DFT results

In₂Ga₂S₂TeSe [P31m] by PBE+D3(BJ) -> formation energy -0.45 eV/atom